{"compound": "cubic Ca2Sn", "space_group": "Fm-3m", "system": "(111) surface, 8.6 Å film", "method": "PBEsol+D3(BJ)", "ionization energy [eV]": 2.25}